Computed values

At the r²SCAN+rVV10 level, bis(cyclopentadienyl)dihydridomolybdenum adsorbed on bare C54-TiSi₂(001) slab (cell footprint 1.57 nm²) (remark: the adsorbed molecule has a nearly broken bond; the slab has a lower form) shows a shortest Mo–Si distance between the molecule and the surface (Mo in the molecule, Si in the surface) of 2.49 Å, a shortest H–Ti distance between the molecule and the surface (H in the molecule, Ti in the surface) of 1.98 Å, a shortest C–Ti distance between the molecule and the surface (C in the molecule, Ti in the surface) of 2.58 Å, a maximum Mo-C bond elongation upon adsorption of 81 % and a net Bader charge of the adsorbed molecule of -0.94 e.
At the GGA-PBEsol level, SiC [P63mc] (4H polytype, in biaxial tension in (0001), equal strains in the plane, free along its normal) (remark: not checked against measurements) shows an ideal biaxial strength (first maximum of the true stress) of 47.3 GPa and a biaxial engineering strain ε_peak corresponding to the peak stress of 20 %.
At the LAK on r²SCAN geometries level, a Zn atom (neighbours O at 1.88, 1.92, 1.98 and 2.18 Å; nearest metal In at 3.00 Å; 1.92 Å from the defect) at an O vacancy (charge +1; the missing O was bonded to 1 In and 3 Zn; nearest metals Zn at 1.9 Å, Zn at 2.0 Å, In at 2.2 Å, Zn at 2.4 Å and Ga at 3.4 Å) in amorphous InGaZnO₄ (remark: not checked against measurements; a learned potential made the glass; it may ionize in a larger cell; the isotropic part lacks core polarization; this form is never the stable one in HSE06) shows an A_iso(⁶⁷Zn) of 29.7 MHz, a principal ⁶⁷Zn HFCC (smallest in magnitude) of 27.9 MHz, a ⁶⁷Zn hyperfine tensor eigenvalue of second-largest magnitude of 28.1 MHz and a zinc-67 principal hyperfine parameter A of largest magnitude of 33.0 MHz.
According to PBE0-D3(BJ)/SMD//B3LYP-D4, the aqueous cleavage of the Ge-Ge bond of Ge(GeH3)(OH)2-GeH3 (a cluster model of germanium) by two HF (extra explicit H2O: 3, etchant: 1 mol/L, preassociated, mechanism: associative) (remark: this method missed its lab check) has a relative Gibbs energy of the pre-reactive complex (25 °C, separated reactants as zero) of 16.0 kJ/mol, a ΔG(INT) vs. separated reactants (adduct, 25 °C) of 52.1 kJ/mol, a second transition-state free energy at 25 °C for germanium–germanium bond cleavage with 3 hydrogen transfers, referenced to infinitely separated reactants of 145.1 kJ/mol and a free energy of the product complex with respect to the isolated reactants at 25 °C of 10.4 kJ/mol.